DFT results

r²SCAN predicts that Sc5Te (P4/mmm) (remark: the magnetic order is undecided) has a largest atomic moment of 0.22 μB, a magnetisation of 0.03 T, a size of the spin polarisation at Fermi level of 4 % and a lead of parallel spins over the best other order of 0.0 meV per magnetic atom.

r²SCAN predicts that the (11-23) facet of strontium calcium zinc oxide Sr9Ca17ZnO27 (#160) (remark: may be polar) has a surface energy of 1.39 J/m².

band alignment in G0W0 (on r²SCAN's bands) predicts that the (001) facet of GaSr2SbO6 (#87) (remark: from the mean of two faces 2.2 eV apart; about 2.0 eV more on a face of like energy) has an ionisation energy by G0W0 at the most stable face of 6.66 eV and an electron affinity by G0W0 at the most stable face of 2.69 eV.

r²SCAN+rVV10 gives the lanthanum iridium germanide LaIr3Ge2 (#191) an energy of formation of -0.72 eV per atom.

r²SCAN gives shandite-type Pb2Pd3S2 a net moment of 0.00 μB per atom.

HSE06 with spin-orbit coupling where it matters, averaged at 300 K, over all directions gives Ca2CdP2 (Cmc21) a mean hole mass in HSE06 of 0.50 mₑ.

r²SCAN predicts that Mo4Zr16C19O (#160) (nonmagnetic calculation) has a density of 6.94 g/cm³, a cohesive energy of 7.42 eV/atom and a states at Fermi level of 0.224 per eV per atom.

vdW-DF-cx predicts that Zr2PSe2 (#166) has an energy of formation of -1.42 eV per atom.

r²SCAN+rVV10 predicts that the silver indium antimonide Ag3InSb2 (#63) has an energy of formation of 0.07 eV per atom.

r²SCAN predicts that the (110) facet of Ti2WGa intermetallic (#225) (remark: on (110), with the saddle 0.46 eV below the gas) has a barrier to splitting gaseous H2O in r2SCAN of 0.00 eV.

RPA on RPBE's orbitals, for r²SCAN's lowest face gives TiPt2 intermetallic (#71) a surface energy by the RPA of 2.09 J/m².

r²SCAN gives the silver tin fluoride AgSnF6 (#2) a shear modulus of 14 GPa and a Young's modulus of 35 GPa.

r²SCAN predicts that a neutral Pt monovacancy (V_Pt) in calcium platinum silicide Ca2Pt2Si (#15) (Pt-rich) has a defect formation energy of 2.88 eV.

r²SCAN+rVV10 predicts that the (0001) surface of Bi2Se (P-3m1) has a surface energy of 0.25 J/m².

r²SCAN predicts that a neutral Se monovacancy (V_Se) in rubidium copper palladium selenide RbCuPdSe5 (#11) has a change of the net moment by a vacancy of 0.00 μB.

r²SCAN predicts that Ba6VO8 (Fm-3m) has a bulk modulus of 82 GPa.

HSEsol gives Ca8Y7Bi8TiSe32 (C2/m) (remark: the magnetic order is undecided) a net moment of 0.02 μB per atom.

r²SCAN gives Zr15PoO32 (P1) a shear modulus of 88 GPa and a Young's modulus of 228 GPa.

a hydrogen-like model (on r²SCAN's band mass) predicts that Se on As's site in luzonite Ga3AlAs4 (P-43m) (remark: a hydrogen-like estimate) has a defect's deepest level by HSE06, from the nearer band edge of 0.01 eV and a Se's donor level below the conduction-band bottom, by HSE06 of 0.01 eV.

r²SCAN gives ScAsO3 (#160) a depth of the self-trapped hole's level of 1.67 eV and a hole self-trapping energy of 0.657 eV.

r²SCANh predicts that Zn16Mg7GeS24 (#6) (nonmagnetic calculation) has a calculated band gap of 2.59 eV.

r²SCAN+rVV10 predicts that Cd5Te4S (#82) (elements: metals) has an energy of the cheapest swap of two unlike atoms of 3.66 eV.

r²SCAN predicts that the (170) facet of vanadium silicide V6Si5 (#72) has a work function of 4.35 eV.

r²SCAN+rVV10 gives the (101) facet of magnesium mercury selenide Mg3Hg2Se5 (#5) an ionization potential of 6.10 eV.